DFT results

At the r2SCAN with HSE06's shift level, amorphous In0.2Ge0.15As0.12Te0.53 (remark: a learned potential made the glass; this method failed a lab check: Tauc gap, between like materials) shows a calculated Tauc gap of 0.671 eV.
According to r2SCAN+rVV10, amorphous Zn0.68W0.2In0.12O1.46 (remark: a learned potential made the glass) has a density of 6.135 g/cm³, a Young's modulus of 73.6 GPa, a mean coordination of the cations of 4.60, a mean bond length of 1.982 Å and a formation energy of -1.80 eV/atom.